DFT results

[hybrid DFT (HSE06)] In2GaSbAs2 (space group I-4m2): calculated band gap = 0.24 eV
[DFT (PBEsol)] Mg2Zn2SSe3 (space group P3m1): calculated band gap = 1.51 eV
[HISS] cubic VCu (space group Pm-3m, no. 221), fixed VRu cell: calculated band gap = 0.00 eV
[rVV10] orthorhombic AgHS (space group Aem2, no. 39): calculated band gap = 1.68 eV